[rev-vdW-DF2] AlH3(N(CH3)3) adsorbed on Al/Ni-terminated NiAl(110) precovered with 2.4 dmap per nm², 1.64 nm² cell, dmap: 1-dimethylamino-2-propoxide (remark: the layer has a lower arrangement that the search missed): shortest bond from adsorbate Al to surface Ni = 2.35 Å, shortest bond from adsorbate Al to surface Al = 2.60 Å, shortest bond from adsorbate H to surface Ni = 1.53 Å, shortest bond from adsorbate H to surface Al = 1.82 Å, Al-N bond length within the adsorbate = 2.00 Å, C-N bond length within the adsorbate = 1.49 Å